Simulation summary

crystal	space group	system	method	result
BaSrRu2O6	I-42m	Nb substituting for Ru, 1 in 6	DFT (r2SCAN)	density of electronic states g(E) within roughly 0.4 eV on either side of the Fermi level 0.276 states/eV per atom; spin polarization near E_F -78.84 %; net spin magnetization integrated over the cell 9.001 Bohr magnetons; largest local spin magnetic moment μ_spin 1.170 Bohr magnetons
SrCaPtAl	R3m	-	r2SCAN+SOC	density of electronic states g(E) within roughly 0.4 eV on either side of the Fermi level 0.721 states/eV per atom
tetragonal hafnium silicide (Hf2Si)	I4/mcm, #140	Mg_{Si}, 1 in 8	DFT (PBEsol)	density of electronic states g(E) within roughly 0.4 eV on either side of the Fermi level 0.594 states/eV per atom
orthorhombic iridium germanide (IrGe)	Pnma, #62	(100) facet, 8.3 Å film	DFT (PBEsol)	density of electronic states g(E) within roughly 0.2 eV on either side of the Fermi level 0.725 states/eV per atom
orthorhombic barium tin chloride (Ba3SnCl2)	Immm, #71	(010) facet, 9.9 Å film	DFT (LDA)	work function 1.91 eV
rhombohedral intermetallic Mg3Ga	R-3m, #166	-	DFT (r2SCAN)	density of electronic states g(E) within roughly 0.4 eV on either side of the Fermi level 0.349 states/eV per atom
rhombohedral Mg2Zn3Se4Te	R3m, #160	-	hybrid DFT (HSE06)	calculated band-gap energy 1.53 eV
monoclinic rubidium strontium tin selenide (Rb2SrSn2Se4)	C2/m, #12	(010) facet, 8.4 Å film	DFT (LDA)	electron affinity (EA) 2.84 eV